First-principles data

Compound, System, Functional, Remark, Result
a free-standing (-111) film of 6 cation layers cut from monoclinic (P21/c) ZrO2, "bare, doped with 1 La for Zr and 1 F for O per 44 Å² cell, dopants in the second cation layer", LDA on r²SCAN+rVV10 geometries, not checked against measurements, solution energy of lanthanum for host + hexagonal La₂O₃ + HF → La-doped host + monoclinic ZrO₂ + H₂O -0.256 eV per La; change in E_vac(dopant side) − E_vac(far side) due to doping 0.46 eV
vacuum-separated HfO₂ (001) slab containing 6 cation planes and constructed from the antipolar orthorhombic structure (space group Pbca), "indexed on a 10.0 × 5.2 × 5.0 Å cell, clean surfaces, 1 La substituting for Hf and 1 interstitial H per 52 Å² cell, dopants in the surface cation layer", PBEsol on r²SCAN+rVV10 geometries, not checked against measurements, energy to dissolve hexagonal La₂O₃ along with H₂O in the host and precipitate monoclinic HfO₂ -2.117 eV per La; change in E_vac(dopant side) − E_vac(far side) due to doping -1.31 eV
a free-standing (-111) film of 6 cation layers cut from monoclinic (P21/c) Hf0.5Zr0.5O2, "Hf and Zr in alternate planes, with 2 H2O taken up on each face, doped with 1 La for Hf and 1 interstitial H per 44 Å² cell, dopants in the second cation layer at the face with the higher vacuum level before doping", r²SCAN on r²SCAN+rVV10 geometries, not checked against measurements, energy to dissolve hexagonal La₂O₃ along with H₂O in the host and precipitate monoclinic HfO₂ 0.858 eV per La